Calculated properties

Compound; Symmetry; Case; Method; Remark; Result
non-crystalline HfO2 layer over a non-crystalline InGaZn4O7 underlayer; -; "O atom (bonded to 3 Zn at 1.91 to 2.07 Å and 1 Ga at 1.94 Å; 2.8 Å into the amorphous InGaZn4O7 from the interface) in a stack"; r²SCAN ΔSCF on HSE06 geometries; "atoms' shifts narrowly missed their lab check; one small model of the interface"; O 1s CLS vs. mean BE inside a-InGaZn4O7 -0.17 eV
SiO2/Si(001); -; "O atom (bonded to 1 Si at 1.64 Å and 1 As at 1.80 Å with an angle of 134°; bonded to the added As; 1.9 Å into the amorphous SiO2 from the interface) at a Si dangling bond (backed by three O) with As in place of the Si (charge 0; 3.0 Å into the amorphous SiO2 from the interface) in a stack"; r²SCAN ΔSCF on HSE06 geometries; "atoms' shifts narrowly missed their lab check; one small model of the interface"; O 1s core-level shift with respect to the mean binding energy in the interior of a-SiO2 without the defect -1.15 eV
amorphous InGaZnO4 of low density (5.53 g/cm³); -; "O atom (neighbours Ga at 1.84 Å (which has 4 O), Zn at 2.04 Å (5 O), In at 2.15 Å (5 O), In at 2.50 Å (5 O); 2.38 Å from the defect) at an O vacancy holding one H (charge +1; as H on metal; the missing O was bonded to 3 Ga and 1 Zn; nearest metals Ga at 2.1 Å, Zn at 2.2 Å, Ga at 2.4 Å, Ga at 2.5 Å and Ga at 3.1 Å)"; r²SCAN ΔSCF; "not checked against measurements; a learned potential made the glass; the structure isn't a minimum in HSE06; without the cell's charged background, about 0.2 eV higher per unit of positive charge"; O 1s core-level binding energy shift relative to the O average in the defect-free film 0.36 eV
amorphous 1:3:6 indium-gallium-zinc oxide; -; "O atom (of a hydroxyl; neighbours Zn at 1.96 Å (which has 4 O), Zn at 1.96 Å (5 O); H at 0.974 Å; 0.97 Å from the defect) at interstitial H (charge -1; as a hydroxyl; nearest metals Zn at 2.4 Å, Zn at 2.4 Å, Zn at 2.6 Å, Zn at 2.7 Å and In at 2.7 Å)"; r²SCAN ΔSCF; "a learned potential made the glass; it may ionize in a larger cell; metals trap two of the electrons, and in HSE06 such forms are almost never as stable as charge +1; without the cell's charged background, about 0.2 eV higher per unit of positive charge"; O 1s core-level binding energy shift relative to the O average in the defect-free film 0.77 eV
In-Ga-O in the amorphous phase (In:Ga at. ratio 1:5); -; "O atom (neighbours Ga at 1.87 Å (which has 4 O), Ga at 1.93 Å (4 O), Ga at 2.01 Å (4 O); 1.69 Å from the defect) at an O vacancy (charge +2; the missing O was bonded to 3 Ga; nearest metals Ga at 1.7 Å, Ga at 2.1 Å, Ga at 2.2 Å, Ga at 2.4 Å and Ga at 3.2 Å)"; LAK ΔSCF on r²SCAN geometries; "not checked against measurements; a learned potential made the glass; without the cell's charged background, about 0.2 eV higher per unit of positive charge"; O 1s core-level binding energy shift relative to the O average in the defect-free film 1.00 eV
monoclinic HfO2(001) on amorphous SiO2; -; "O atom (bonded to 1 Si at 1.62 Å and 1 Hf at 1.98 Å with an angle of 139°; bonded to the added Hf; 2.4 Å into the amorphous SiO2 from the interface) at interstitial Hf (charge 0; 1.1 Å into the amorphous SiO2 from the interface) in a stack"; HSE06 ΔSCF; "atoms' shifts narrowly missed their lab check; one small model of the interface; includes a wider rearrangement of the stack; atoms move off their sites"; change in the same atom's O 1s binding energy on introducing the defect -1.58 eV
bixbyite yttrium(III) oxide; -; Si dopant on an Y site, charge +1, on the Y site with 6 O at 2.25 to 2.33 Å, atom: O with 3 Y at 2.14 to 2.16 Å, 3.0 Å from the defect; r²SCAN ΔSCF; such values missed their lab check; "O 1s binding energy shift with respect to the pristine bulk -0.33 eV; initial-state component of the oxygen 1s XPS chemical shift, referenced to the defect-free host -0.31 eV; final-state relaxation contribution to the O 1s BE shift from the perfect-lattice value -0.02 eV"
Si(100)-(2×1), with one Cl on each dimer atom; -; "O atom (in O2S; bonded to S) of reacted SO2 (inserted into a surface Si-Si bond), coverage 0.85 per nm²"; r²SCAN ΔSCF on r²SCAN+rVV10 geometries; "not checked against measurements; other products may be lower"; "O 1s BE shift (reference: O attached to S in SO2 vapor) -3.51 eV; initial-state component of the O 1s binding energy shift with respect to O bound to S in gaseous SO2 -0.70 eV; final-state relaxation contribution to the O 1s chemical shift from oxygen bonded to sulfur in the free SO2 molecule -2.81 eV"
amorphous 3:1:2 indium-gallium-zinc oxide; -; "O atom (of a hydroxyl; neighbours Ga at 1.94 Å (which has 4 O), Zn at 2.25 Å (4 O), In at 2.27 Å (5 O); H at 0.974 Å; 0.97 Å from the defect) at interstitial H (charge -1; as a hydroxyl; nearest metals Ga at 2.5 Å, In at 2.8 Å, Zn at 2.8 Å, Zn at 3.2 Å and Ga at 3.3 Å)"; HSE06 ΔSCF on r²SCAN geometries; "a learned potential made the glass; it may ionize in a larger cell; metals trap two of the electrons, and in HSE06 such forms are almost never as stable as charge +1; without the cell's charged background, about 0.2 eV higher per unit of positive charge"; O 1s core-level binding energy shift relative to the O average in the defect-free film 2.40 eV
bixbyite indium sesquioxide; Ia-3; Pt dopant on an In site, charge +1, on the In site with 6 O at 2.18 Å, atom: O with 1 Pt at 2.04 Å and 3 In at 2.20 to 2.26 Å, 2.0 Å from the defect; PBEsol ΔSCF on r²SCAN geometries; such values missed their lab check; O 1s binding energy shift with respect to the pristine bulk 0.79 eV
amorphous 1:2:1 indium-gallium-zinc oxide; -; "O atom (neighbours Zn at 1.90 Å (which has 5 O), Zn at 1.96 Å (4 O), In at 2.11 Å (6 O), In at 2.33 Å (5 O); 2.55 Å from the defect) at an O vacancy holding two H (charge 0; as two H on metals; the missing O was bonded to 1 In, 2 Ga and 1 Zn; nearest metals Zn at 1.9 Å, Ga at 2.0 Å, In at 2.2 Å, Ga at 3.0 Å and Ga at 3.2 Å)"; LAK ΔSCF on r²SCAN geometries; "not checked against measurements; a learned potential made the glass; includes a lasting rearrangement of the glass"; O 1s core-level binding energy shift relative to the O average in the defect-free film -0.83 eV
amorphous 5:1:6 indium-gallium-zinc oxide; -; "O atom (neighbours Zn at 2.05 Å (which has 5 O), In at 2.12 Å (5 O), In at 2.17 Å (5 O), Zn at 2.19 Å (4 O); 2.44 Å from the defect) at an O vacancy holding two H (charge 0; as two H on metals; the missing O was bonded to 1 In and 3 Zn; nearest metals Zn at 1.9 Å, Zn at 1.9 Å, In at 2.1 Å, Zn at 2.2 Å and In at 3.6 Å)"; LAK ΔSCF on r²SCAN geometries; "not checked against measurements; a learned potential made the glass"; O 1s core-level binding energy shift relative to the O average in the defect-free film -0.06 eV
In-Ga-O in the amorphous phase (In:Ga at. ratio 1:2); -; "O atom (neighbours Ga at 1.81 Å (which has 4 O), In at 2.10 Å (6 O), In at 2.11 Å (6 O); 3.83 Å from the defect) at an O vacancy (charge +2; the missing O was bonded to 1 In and 2 Ga; nearest metals Ga at 1.8 Å, Ga at 2.2 Å, In at 2.7 Å, Ga at 3.5 Å and Ga at 3.5 Å)"; LAK ΔSCF on r²SCAN geometries; "not checked against measurements; a learned potential made the glass; includes a lasting rearrangement of the glass; without the cell's charged background, about 0.2 eV higher per unit of positive charge"; O 1s core-level binding energy shift relative to the O average in the defect-free film -0.51 eV
Ga-Zn-O in the amorphous phase (Ga:Zn at. ratio 5:1); -; O atom (neighbours Ga at 1.84 Å (which has 4 O), Ga at 1.87 Å (4 O), Ga at 1.93 Å (5 O)), no defects, quench #2; r²SCAN ΔSCF; "not checked against measurements; a learned potential made the glass"; O 1s core-level binding energy shift relative to the O average in the defect-free film 0.10 eV
a-SiO2 functionalized with OH at 4.1 groups/nm²; -; "O atom (in Cl4HOSi2; bonded to H and Si; donating an H bond to O) of the adsorbed product of the step O-Si(SiCl3)Cl2* + H2O → O-Si(SiCl3)Cl(OH)* + HCl (earlier: Si2Cl6 binds at O-H and loses Cl as HCl; SiCl3 = trichlorosilyl), adsorbate coverage of 0.69 per nm²"; r²SCAN ΔSCF on r²SCAN+rVV10 geometries; "not checked against measurements; one small patch, and a learned potential made the glass; the surface is metastable, as it has a lower form; the product may have lower forms"; "XPS chemical shift of O 1s vs. O bonded to 2 H in H2O(g) -1.77 eV; initial-state contribution to the O 1s core-level shift relative to O bonded to 2 H in gas-phase H2O 0.56 eV; final-state contribution to the O 1s core-level shift relative to O bonded to 2 H in gas-phase H2O -2.33 eV"
rhombohedral perovskite lanthanum aluminum oxide; -; O vacancy, charge +2, atom: O with 2 Al at 1.77 to 1.89 Å and 4 La at 2.58 to 2.87 Å, 3.8 Å from the defect; PBEsol ΔSCF on r²SCAN geometries; such values missed their lab check; O 1s binding energy shift with respect to the pristine bulk 0.62 eV